Calculated properties

dissociation step *Ir(CH$_2$CHCH$_2$)(CH$_2$CHCH) → *Ir(CH$_2$CHCH$_2$) + *CH$_2$CHCH on the (111) facet of Ir by RPBE//rev-vdW-DF2 => barrier height from the adsorbed reactant to the transition state 0.30 eV
amorphous Al2O3 with 7.2 OH per nm² by r2SCAN+rVV10 (remark: one small patch, and a learned potential made the glass; the surface is metastable, as it has a lower form; a thin slab's edges, which may be those of its other face) => energy of the top of the valence band relative to the vacuum level -6.72 eV, conduction band minimum relative to the vacuum level -2.14 eV
amorphous InGaZnO4 (cooled at 3 K/ps), O atom (neighbours Ga at 1.82 Å (which has 3 O), In at 2.12 Å (5 O), In at 2.43 Å (6 O); 3.49 Å from the defect) at an O vacancy holding one H (charge 0; as H on metal; the missing O was bonded to 2 In, 1 Ga and 1 Zn; nearest metals Zn at 1.9 Å, Ga at 1.9 Å, In at 2.0 Å, In at 2.4 Å and Zn at 3.2 Å) by r2SCAN meta-GGA (remark: not checked against measurements; a learned potential made the glass; it may ionize in a larger cell; this form is never the stable one in HSE06) => isotropic hyperfine interaction constant of the ¹⁷O nucleus -44.2 MHz, smallest-magnitude ¹⁷O A-tensor principal component -27.9 MHz, ¹⁷O hyperfine principal value (intermediate in magnitude) -28.8 MHz, largest-magnitude ¹⁷O A-tensor principal component -75.9 MHz
monoclinic HfO2 (P21/c), Mg on Hf's site next to interstitial H, in its lowest form at each charge by HSE06 hybrid DFT (remark: the pair may not be bound; not checked against measurements) => relaxation volume of the defect with charge -3, electron chemical potential at the VBM 6.3 Å³, charge-state -3 relaxation volume, Fermi level pinned to the conduction band edge 6.1 Å³, ∂E^f/∂ε$_{biax}$, (001) plane, tensile ε > 0, q = -3, E$_F$ = VBM -175 meV/%, strain coefficient of the formation energy for uniaxial stress along [100], tension positive, charge state q = -3, E$_F$ = VBM -180 meV/%
Ti-doped t-ZrO$_2$ (P42/nmc, 6.25% Ti on cation sites), clamped to the polar phase's (111) plane at -1% biaxial strain, in its own lowest orientation, one quasi-random Zr30Ti2O64 cell by DFT-LDA (remark: the same calculation in r2SCAN+rVV10 missed its lab check) => ε$_r$^S (static, mean) 44.7, out-of-plane static permittivity at fixed strain, fourfold axis about 55° from the film normal 54.1, minimum principal static dielectric constant (clamped, constant strain) 21.8, intermediate principal static dielectric constant (strain-clamped) 44.1, highest principal static relative permittivity at constant strain 68.4
amorphous SiO$_2$ with 4.1 OH/nm², band of the Si-O stretch of O bonded to Hf and Si (mixed with the antisymmetric Hf-O stretch of O bonded to Hf and Si; the 3rd highest in wavenumber of 3 such; one mode per cell) at the reacting site after the step O-H* + (O)2HfCl2* → (O)3HfCl* + HCl (earlier: HfCl4 binds at O-H and loses Cl as HCl, then the grafted group loses Cl as HCl to another O-H), 1.5 nm² cell by rev-vdW-DF2 (remark: one small patch, and a learned potential made the glass; the product may have lower forms) => mean bond distance of the stretching bonds 1.639 angstrom
CaNi$_4$Sn$_2$ (I4/mcm), r2SCAN structure by r2SCAN + spin-orbit coupling + Boltzmann transport with a constant mean free path (remark: the same calculation in r2SCAN missed its lab check; so anisotropic that a polycrystal's value can lie far from the mean) => n$_H$(295 K) from the magnitude of the mean Hall coefficient 2.22 ×10²² cm⁻³, carrier Hall mobility normalised to a mean free path of 1 nm at 295 K 1.70 cm² V⁻¹ s⁻¹
monoclinic ZrO$_2$, C at the O position neighboring a missing O atom, charge +1, spin 1/2, on the O site with 4 Zr at a mean 2.21 Å and the O site with 3 Zr at a mean 2.09 Å, about C1 symmetry, nucleus: O with 3 Zr at 2.06 to 2.14 Å, 4.44 Å from the atom with the most spin by HSE06 hybrid DFT (remark: this charge is never the stable one) => isotropic ¹⁷O hyperfine constant A$_{iso}$ -10.2 MHz, anisotropic ¹⁷O hyperfine coupling constant b (A∥ = a + 2b) -2.74 MHz, C$_Q$(¹⁷O) -0.96 MHz, EFG asymmetry parameter η 0.31, spin-up minus spin-down electron count in the atom's Voronoi cell 0.016 electrons, s-orbital spin population in the atom's PAW sphere 0.001 electrons
Al$_3$Lu (Pm-3m), missing Al atom by PBEsol + dilute-defect thermodynamics with r2SCAN vibrations (remark: the same calculation in r2SCAN missed its lab check on diffusion in compounds) => log10 of the equilibrium defect concentration per lattice site at 400 °C in the stoichiometric crystal -10.0, base-10 logarithm of the equilibrium number of defects per lattice site at 400 °C in off-stoichiometric material with 0.2 at.% excess aluminum -12.2, base-10 logarithm of the equilibrium number of defects per lattice site at 400 °C in off-stoichiometric material with 0.2 at.% excess lutetium -7.4
an isolated pair of neutral Ni and Rh atoms, lowest electronic state found, relative to the separate atoms by scalar-relativistic r2SCAN (remark: not checked against measurements) => potential energy of interaction with the atoms 0.3 Å apart 8029.4 eV, potential energy of interaction with the atoms 0.35 Å apart 5393.4 eV, potential energy of interaction with the atoms 0.4 Å apart 3736.0 eV, potential energy of interaction with the atoms 0.45 Å apart 2671.5 eV, potential energy of interaction with the atoms 0.5 Å apart 1961.7 eV, potential energy of interaction with the atoms 0.6 Å apart 1031.1 eV
p(2×1)-O/Mo(110) (0.5 ML, threefold hollow), surface Mo atom (bonded to O and 10 Mo, and to N of the adsorbate; 1.1 Å below the adsorbate-free surface's top heavy atom; Mo-O 2.03 Å, Mo-Mo 2.64 to 3.18 Å, Mo-adsorbate N 2.00 Å) beside intact adsorbed NO, coverage 0.89 per nm² by RPBE ΔSCF on r2SCAN+rVV10 geometries (remark: a bond of the surface opens) => Mo 3d5/2 core-level binding energy relative to E$_F$ (calibrated against one experimental peak) 228.03 eV, Mo 3d5/2 BE shift from the substrate signal 0.13 eV
(3-dimethylaminopropyl)dimethylindium adsorbed on hydroxylated wurtzite ZnO(10-10), with 3.0 terminal OH, 3.0 bridging OH and 3.0 H2O per nm², coverage 0.75 per nm², intact by r2SCAN+rVV10 => net Bader charge of the adsorbate 0.01 e, ΔE$_{vac}$ on adsorption -0.34 eV